Computed values

According to DFT-HSE06, Mg2O8Ti3 (space group R-3m, #166) has an average volume per atom of 11.6 Å³ per atom.

According to DFT-r2SCAN, Ba2AgC (space group Cmce) has an E_form of -0.18 eV per atom.

According to DFT-r2SCAN, In3N2Sr2 (space group I4/mmm, #139) has an average volume per atom of 24.2 Å³ per atom.

At the DFT-r2SCAN level, As2K2Ti (space group Ibam, #72) shows a magnetic moment per atom of 0.00 μB per atom.